First-principles data

RPBE//rev-vdW-DF2 gives the reaction Al(N(CH3)2)2(Me-amd)* → Al(N(CH3)2)(Me-amd)* + N(CH3)2* on Al-terminated NiAl(100) (Me-amd: N,N'-dimethylacetamidinate) (remark: this method puts whole depositions too far uphill) a reaction energy (each species adsorbed separately) of -0.12 eV.

binary-encounter-Bethe (BEB) theory on G0W0 levels//ωB97X-D3(BJ) predicts that gaseous SOF3 (name: trifluorooxosulfur) (remark: not checked against measurements) has a total electron-impact ionization cross section at 100 eV of 7.47 Å², a total electron-impact ionization cross section at 200 eV of 6.83 Å², a total electron-impact ionization cross section at 500 eV of 4.50 Å² and a total electron-impact ionization cross section at 1000 eV of 2.86 Å².